## amorphous InGaZnO4 (cooled at 3 K/ps), metal atom (of those within 4 Å) whose 1s level changes most at interstitial H (charge +1)
LAK ΔSCF on r²SCAN geometries results
remark: not checked against measurements; a learned potential made the glass; some sites include a lasting rearrangement of the glass
Ga 2p XPS BE shift variability between sites where the probed atom is Ga (1 SD, n = 8): 0.31 eV
In 3d XPS BE shift variability between sites where the probed atom is In (1 SD, n = 18): 0.24 eV